{"formula": "Nb10Ga6C", "sg": "P-31m", "xc": "r2SCAN", "vibrational Helmholtz free energy at 50 K [meV/atom]": 38, "vibrational Helmholtz free energy at 100 K [meV/atom]": 35, "vibrational Helmholtz free energy at 200 K [meV/atom]": 20, "vibrational Helmholtz free energy at 298 K [meV/atom]": -5, "vibrational Helmholtz free energy at 600 K [meV/atom]": -125, "vibrational Helmholtz free energy at 1000 K [meV/atom]": -343}
{"formula": "Ti6Ga2O", "sg": "No. 225", "xc": "r2SCAN", "vibrational Helmholtz free energy at 50 K [meV/atom]": 44, "vibrational Helmholtz free energy at 100 K [meV/atom]": 42, "vibrational Helmholtz free energy at 200 K [meV/atom]": 30, "vibrational Helmholtz free energy at 298 K [meV/atom]": 8, "vibrational Helmholtz free energy at 600 K [meV/atom]": -99, "vibrational Helmholtz free energy at 1000 K [meV/atom]": -300}
{"formula": "R-Nb2O5", "xc": "r2SCAN", "vibrational Helmholtz free energy at 50 K [meV/atom]": 71, "vibrational Helmholtz free energy at 100 K [meV/atom]": 69, "vibrational Helmholtz free energy at 200 K [meV/atom]": 61, "vibrational Helmholtz free energy at 298 K [meV/atom]": 45, "vibrational Helmholtz free energy at 600 K [meV/atom]": -39, "vibrational Helmholtz free energy at 1000 K [meV/atom]": -205}
{"formula": "Cr2TiO4", "sg": "No. 141", "xc": "r2SCAN+U", "vibrational Helmholtz free energy at 50 K [meV/atom]": 67, "vibrational Helmholtz free energy at 100 K [meV/atom]": 65, "vibrational Helmholtz free energy at 200 K [meV/atom]": 55, "vibrational Helmholtz free energy at 298 K [meV/atom]": 38, "vibrational Helmholtz free energy at 600 K [meV/atom]": -50, "vibrational Helmholtz free energy at 1000 K [meV/atom]": -222}
{"formula": "Ba3Ag2S4", "sg": "No. 12", "xc": "r2SCAN+rVV10", "vibrational Helmholtz free energy at 50 K [meV/atom]": 23, "vibrational Helmholtz free energy at 100 K [meV/atom]": 17, "vibrational Helmholtz free energy at 200 K [meV/atom]": -8, "vibrational Helmholtz free energy at 298 K [meV/atom]": -45, "vibrational Helmholtz free energy at 600 K [meV/atom]": -202, "vibrational Helmholtz free energy at 1000 K [meV/atom]": -469}
{"formula": "NiP", "sg": "No. 61", "xc": "r2SCAN", "vibrational Helmholtz free energy at 50 K [meV/atom]": 47, "vibrational Helmholtz free energy at 100 K [meV/atom]": 46, "vibrational Helmholtz free energy at 200 K [meV/atom]": 35, "vibrational Helmholtz free energy at 298 K [meV/atom]": 15, "vibrational Helmholtz free energy at 600 K [meV/atom]": -87, "vibrational Helmholtz free energy at 1000 K [meV/atom]": -280}
{"formula": "perovskite RbCoF3", "xc": "r2SCAN+U", "vibrational Helmholtz free energy at 50 K [meV/atom]": 40, "vibrational Helmholtz free energy at 100 K [meV/atom]": 37, "vibrational Helmholtz free energy at 200 K [meV/atom]": 23, "vibrational Helmholtz free energy at 298 K [meV/atom]": -2, "vibrational Helmholtz free energy at 600 K [meV/atom]": -119, "vibrational Helmholtz free energy at 1000 K [meV/atom]": -333}
{"formula": "NbCrSi", "sg": "No. 189", "xc": "r2SCAN", "vibrational Helmholtz free energy at 50 K [meV/atom]": 47, "vibrational Helmholtz free energy at 100 K [meV/atom]": 46, "vibrational Helmholtz free energy at 200 K [meV/atom]": 35, "vibrational Helmholtz free energy at 298 K [meV/atom]": 14, "vibrational Helmholtz free energy at 600 K [meV/atom]": -88, "vibrational Helmholtz free energy at 1000 K [meV/atom]": -282}
{"formula": "Th3Sb4", "sg": "I-43d", "xc": "r2SCAN+rVV10", "vibrational Helmholtz free energy at 50 K [meV/atom]": 19, "vibrational Helmholtz free energy at 100 K [meV/atom]": 12, "vibrational Helmholtz free energy at 200 K [meV/atom]": -16, "vibrational Helmholtz free energy at 298 K [meV/atom]": -56, "vibrational Helmholtz free energy at 600 K [meV/atom]": -222, "vibrational Helmholtz free energy at 1000 K [meV/atom]": -503}
{"formula": "Ba2CaTeO6", "sg": "No. 225", "xc": "r2SCAN", "vibrational Helmholtz free energy at 50 K [meV/atom]": 57, "vibrational Helmholtz free energy at 100 K [meV/atom]": 55, "vibrational Helmholtz free energy at 200 K [meV/atom]": 42, "vibrational Helmholtz free energy at 298 K [meV/atom]": 21, "vibrational Helmholtz free energy at 600 K [meV/atom]": -81, "vibrational Helmholtz free energy at 1000 K [meV/atom]": -272}
{"formula": "ZnCo2F6", "sg": "No. 162", "xc": "r2SCAN+U", "vibrational Helmholtz free energy at 50 K [meV/atom]": 50, "vibrational Helmholtz free energy at 100 K [meV/atom]": 48, "vibrational Helmholtz free energy at 200 K [meV/atom]": 37, "vibrational Helmholtz free energy at 298 K [meV/atom]": 17, "vibrational Helmholtz free energy at 600 K [meV/atom]": -84, "vibrational Helmholtz free energy at 1000 K [meV/atom]": -275}
{"formula": "bcc K", "xc": "r2SCAN", "vibrational Helmholtz free energy at 50 K [meV/atom]": 5, "vibrational Helmholtz free energy at 100 K [meV/atom]": -9, "vibrational Helmholtz free energy at 200 K [meV/atom]": -55, "vibrational Helmholtz free energy at 298 K [meV/atom]": -113, "vibrational Helmholtz free energy at 600 K [meV/atom]": -337, "vibrational Helmholtz free energy at 1000 K [meV/atom]": -694}